- O on C's site with added H near the interface of nitrided SiO2 on the polar faces of 4H-SiC, 6.8 Å inside 4H-SiC at interface 1 with nitrided SiO2 (Si face, (0001)): HISS (remark: one site in one model; the passivant doesn't stay bonded at the defect; not checked against measurements) passivation reaction energy referenced to H2 molecules, with the Fermi level at midgap of 4H-SiC (negative = exothermic) 0.48 eV